{"formula": "unimolecular gas-phase decomposition of Mg(OH) to Mg + OH", "xc": "ωB97M-V//ωB97X-D3(BJ)", "remark": "not checked against measurements", "bond dissociation energy at 0 K [eV]": 2.85}
{"formula": "the gas-phase dissociation Hf(NH2)2(NMe2) → Hf(NH2)2 + NMe2", "xc": "CCSD(T)//ωB97X-D3(BJ)", "remark": "not checked against measurements; the spin-orbit correction may lower a closed shell slightly too much", "bond dissociation energy at 0 K [eV]": 3.73}
{"formula": "gas-phase RuBr(CO)3 fragmenting into Ru(CO)3 and atomic bromine", "xc": "B2GP-PLYP-D3(BJ)//ωB97X-D3(BJ)", "remark": "not checked against measurements", "bond dissociation energy at 0 K [eV]": 2.80}
{"formula": "gas-phase dissociation GeH3(NMe2) → GeH3 + NMe2", "xc": "PBE0-D3(BJ)//ωB97X-D3(BJ)", "remark": "not checked against measurements", "bond dissociation energy at 0 K [eV]": 2.87}
{"formula": "gas-phase CFCl2Br fragmenting into CFClBr and atomic chlorine", "xc": "ωB97M-V//ωB97X-D3(BJ)", "remark": "not checked against measurements", "bond dissociation energy at 0 K [eV]": 3.23}
{"formula": "gas-phase ReO homolysis to Re and O", "xc": "ωB97M-V//ωB97X-D3(BJ)", "remark": "not checked against measurements; a ground state's spin is unsure; lacks the spin-orbit correction", "bond dissociation energy at 0 K [eV]": 4.77}
{"formula": "gas-phase dissociation Sn(O)Me2 → Sn(O)Me + CH3", "xc": "B2GP-PLYP-D3(BJ)//ωB97X-D3(BJ)", "remark": "not checked against measurements", "bond dissociation energy at 0 K [eV]": 2.49}
{"formula": "gas-phase dissociation EtPO3H2 → CH3CH2PO2OH + H", "case": "parent molecule: ethylphosphonic acid", "xc": "B2GP-PLYP-D3(BJ)//ωB97X-D3(BJ)", "remark": "not checked against measurements", "bond dissociation energy at 0 K [eV]": 4.78}
{"formula": "gas-phase dissociation Ga(NMe3) → Ga + NMe3", "xc": "ωB97M-V//ωB97X-D3(BJ)", "remark": "not checked against measurements", "bond dissociation energy at 0 K [eV]": 0.43}
{"formula": "gas-phase dissociation MoCpH(CO)2 → MoH(CO)2 + Cp", "xc": "r2SCAN-D4//ωB97X-D3(BJ)", "remark": "not checked against measurements; a ground state's spin is unsure", "bond dissociation energy at 0 K [eV]": 4.09}
{"formula": "gas-phase dissociation SnH3(iPr) → SnH2(iPr) + H", "xc": "CCSD(T)//ωB97X-D3(BJ)", "remark": "not checked against measurements", "bond dissociation energy at 0 K [eV]": 3.22}
{"formula": "bond scission in a free SO(OH)2 molecule to form SO(OH) and OH", "case": "parent molecule: sulfurous acid", "xc": "CCSD(T)//ωB97X-D3(BJ)", "remark": "not checked against measurements", "bond dissociation energy at 0 K [eV]": 3.14}
{"formula": "gas-phase dissociation HfCp(OMe)2 → HfCp(OMe) + OCH3", "xc": "PBE0-D3(BJ)//ωB97X-D3(BJ)", "remark": "not checked against measurements", "bond dissociation energy at 0 K [eV]": 4.92}
{"formula": "gas-phase dissociation BMe2F → BMeF + CH3", "xc": "r2SCAN-D4//ωB97X-D3(BJ)", "remark": "not checked against measurements", "bond dissociation energy at 0 K [eV]": 4.19}
{"formula": "the gas-phase dissociation ZrCl2(OtBu) → ZrCl(OtBu) + Cl", "xc": "B2GP-PLYP-D3(BJ)//ωB97X-D3(BJ)", "remark": "not checked against measurements; a ground state's spin is unsure", "bond dissociation energy at 0 K [eV]": 5.43}
{"formula": "gas-phase dissociation ZnH(OtBu) → ZnH + OtBu", "xc": "ωB97M-V//ωB97X-D3(BJ)", "remark": "not checked against measurements", "bond dissociation energy at 0 K [eV]": 3.80}
{"formula": "unimolecular gas-phase decomposition of Bi(OH) to Bi + OH", "xc": "PBE0-D3(BJ)//ωB97X-D3(BJ)", "remark": "not checked against measurements", "bond dissociation energy at 0 K [eV]": 2.70}
{"formula": "gas-phase GeCl homolysis to Ge and Cl", "xc": "B2GP-PLYP-D3(BJ)//ωB97X-D3(BJ)", "remark": "not checked against measurements; an atom's spin-orbit lowering may be too small", "bond dissociation energy at 0 K [eV]": 4.03}
{"formula": "the gas-phase dissociation ZnHCl → ZnCl + H", "xc": "B2GP-PLYP-D3(BJ)//ωB97X-D3(BJ)", "remark": "not checked against measurements", "bond dissociation energy at 0 K [eV]": 3.28}
{"formula": "gas-phase dissociation SnCl2(NMe2) → SnCl(NMe2) + Cl", "xc": "r2SCAN-D4//ωB97X-D3(BJ)", "remark": "not checked against measurements", "bond dissociation energy at 0 K [eV]": 2.43}
{"formula": "bond scission in a free Ru(PF3)3 molecule to form Ru(PF3)2 and PF3", "xc": "ωB97M-V//ωB97X-D3(BJ)", "remark": "not checked against measurements; a ground state's spin is unsure", "bond dissociation energy at 0 K [eV]": 1.54}
{"formula": "gas-phase RhBr(CO)3 fragmenting into Rh(CO)3 and atomic bromine", "xc": "CCSD(T)//ωB97X-D3(BJ)", "remark": "not checked against measurements", "bond dissociation energy at 0 K [eV]": 3.26}
{"formula": "the gas-phase dissociation In(OAc) → In + OAc", "xc": "r2SCAN-D4//ωB97X-D3(BJ)", "remark": "not checked against measurements", "bond dissociation energy at 0 K [eV]": 4.09}
{"formula": "gas-phase CrO2F fragmenting into CrO2 and atomic fluorine", "xc": "r2SCAN-D4//ωB97X-D3(BJ)", "remark": "not checked against measurements; the double hybrid and the other functionals disagree", "bond dissociation energy at 0 K [eV]": 5.38}
{"formula": "gas-phase RhF3 fragmenting into RhF2 and atomic fluorine", "xc": "ωB97M-V//ωB97X-D3(BJ)", "remark": "not checked against measurements", "bond dissociation energy at 0 K [eV]": 2.40}
{"formula": "the gas-phase dissociation WO2Me → WO2 + CH3", "xc": "r2SCAN-D4//ωB97X-D3(BJ)", "remark": "not checked against measurements", "bond dissociation energy at 0 K [eV]": 3.34}
{"formula": "gas-phase dissociation InMe3(thf) → InMe3 + THF", "case": "thf: tetrahydrofuran", "xc": "r2SCAN-D4//ωB97X-D3(BJ)", "remark": "not checked against measurements", "bond dissociation energy at 0 K [eV]": 0.59}
{"formula": "gas-phase CoI homolysis to Co and I", "xc": "ωB97M-V//ωB97X-D3(BJ)", "remark": "not checked against measurements; includes a large, rough spin-orbit shift", "bond dissociation energy at 0 K [eV]": 2.93}
{"formula": "gas-phase RhF(NH2) fragmenting into Rh(NH2) and atomic fluorine", "xc": "r2SCAN-D4//ωB97X-D3(BJ)", "remark": "not checked against measurements; a ground state's spin is unsure", "bond dissociation energy at 0 K [eV]": 4.42}
{"formula": "the gas-phase dissociation PCl2(NCO) → PCl(NCO) + Cl", "xc": "r2SCAN-D4//ωB97X-D3(BJ)", "remark": "not checked against measurements", "bond dissociation energy at 0 K [eV]": 3.24}
{"formula": "gas-phase dissociation Ru(dmae) → Ru + dmae", "case": "dmae: 2-dimethylaminoethoxo", "xc": "r2SCAN-D4//ωB97X-D3(BJ)", "remark": "not checked against measurements; a ground state's spin is unsure; an atom's spin-orbit lowering may be too small", "bond dissociation energy at 0 K [eV]": 3.05}
{"formula": "gas-phase FeOF fragmenting into FeO and atomic fluorine", "xc": "CCSD(T)//ωB97X-D3(BJ)", "remark": "not checked against measurements; some of this molecule's thresholds have a large triples correction; a ground state's spin is unsure", "bond dissociation energy at 0 K [eV]": 5.26}